According to PBE+D3(BJ), neutral V_B (site 12 of 12) in GaB6As in #5 (32-atom cell) has a mean density of states in a window of roughly ±0.4 eV centred on EF of 0.104 states/eV per atom.
At the DFT-LDA level, Bi_Sn (next to 11 Ag and 1 Cu) in Ag5CuSn2 intermetallic in #11 (25% Bi) shows a mean density of states in a window of roughly ±0.4 eV centred on EF of 0.245 states/eV per atom.
According to GGA-PBEsol, Ta_Ti in TiAu2 intermetallic in #139 (20% Ta) has a mean density of states in a window of roughly ±0.4 eV centred on EF of 0.674 states/eV per atom, a spin polarisation in the vicinity of the Fermi level of 16.69 %, a total spin moment per cell of 1.292 Bohr magnetons and a highest spin magnetic moment among all atomic sites of 0.246 Bohr magnetons.
According to r2SCAN+D3(BJ), In substituting for Cd (next to 6 S) in Cd4S3Te in R-3m (1 in 16) has a mean density of states in a window of roughly ±0.4 eV centred on EF of 0.102 states/eV per atom.
According to GGA-PBEsol, Zn substituting for Pt (next to 3 Ge, 3 Ni, 3 Pt and 1 Si) in Pt3Ni5Ge2Si2 in P3m1 (16.7% Zn) has a mean density of states in a window of roughly ±0.4 eV centred on EF of 0.421 states/eV per atom.
According to GGA-PBE, Pb substituting for Al (site 1 of 4) in Ti3Al5 in Pmmm (1 in 20) has a mean density of states in a window of roughly ±0.4 eV centred on EF of 0.583 states/eV per atom.
According to GGA-PBEsol, S_C (next to 6 Ta) in Ta2TiC3 (tantalum titanium carbide) in #164 (1 in 12) has a mean density of states in a window of roughly ±0.4 eV centred on EF of 0.329 states/eV per atom.
At the r²SCAN level, In2PSb in P3m1 (remark: doubtful) shows a mean density of states in a window of roughly ±0.4 eV centred on EF of 0.039 states/eV per atom.
At the SCAN level, neutral Ti_i in TiSnTaS6 (titanium tin tantalum sulfide) in #156 (36-atom cell) shows a mean density of states in a window of roughly ±0.4 eV centred on EF of 0.428 states/eV per atom.
At the optB88-vdW level, NbMoSSe3 in #156 shows a mean density of states in a window of roughly ±0.4 eV centred on EF of 0.393 states/eV per atom.
According to GGA-PBE, NiRu intermetallic in #123 has a mean density of states in a window of roughly ±0.4 eV centred on EF of 1.456 states/eV per atom and a mixing enthalpy (reference states: Ni and Ru, both in space group Fm-3m) of 109.5 meV/atom.
According to GGA-PBEsol, TaWMoSi6 (tantalum tungsten molybdenum silicide) in #42 (remark: doubtful: the average over energy may be far from the value at the Fermi level itself, and can even change the other way) has a mean density of states in a window of roughly ±0.4 eV centred on EF of 0.256 states/eV per atom.
According to GGA-PBE, a neutral Ga vacancy (next to 3 P and 1 Sb) in InGa2PSb2 in P3m1 (24-atom cell) has a mean density of states in a window of roughly ±0.4 eV centred on EF of 0.248 states/eV per atom.
According to GGA-PBE, O_N in NbMoCN in #160 (25% O) has a mean density of states in a window of roughly ±0.4 eV centred on EF of 0.395 states/eV per atom.
According to r²SCAN, Ta2NbVN4 (tantalum niobium vanadium nitride) in #156 has a mean density of states in a window of roughly ±0.4 eV centred on EF of 0.248 states/eV per atom.
At the GGA-PBE level, a neutral N interstitial in B20 PtAl in P213 (32-atom cell) shows a mean density of states in a window of roughly ±0.4 eV centred on EF of 0.205 states/eV per atom.